DFT results

crystal & space group & system & theory & ionization potential (IP) [eV] & observed \\
\hline
PbSnO2 & R3m & (11-20) surface, 7.6 Å film & DFT-r2SCAN & 4.84 & - \\
wurtzite AlAs & No. 186 & (10-10) surface, 7.0 Å film & rSCAN & 5.71 & AlAs (F-43m): ionisation energy = 6 eV \\